r2SCAN meta-GGA predicts that SnSiGe$_2$ (I$\bar{4}$2d) has a lowest zone-center optical phonon frequency (negative if imaginary) of 71.91 1/cm.
In experiments on unstrained TiN (face-centred cubic, Fm-3m), the density is 5.43 g/cm³. In experiments on unstrained TiN (rock-salt (NaCl type), Fm-3m), a = 4.241 Å (298 K, X-ray diffraction). DFT (PBEsol) predicts that δ-TiN (ε_[111] = +1.6%, uniaxial) has an a-axis length of 4.218 Å, a ρ of 5.479 g/cm^3, an average nearest-neighbor distance of 2.109 Å, a d$_{min}$(Ti–first shell) of 2.109 Å, a maximum distance from Ti to its first-shell neighbors of 2.109 Å and an average strain perpendicular to the loading direction of -0.402 %.
DFT-LDA gives PbCdSeTe (P3m1) an electron band mass of 0.32 m_0.
HSE06 hybrid DFT gives a sheet of WMoS4 (+1% biaxial strain in its plane) a calculated lowest direct band-gap energy E$_{dir}$ of 2.248 eV.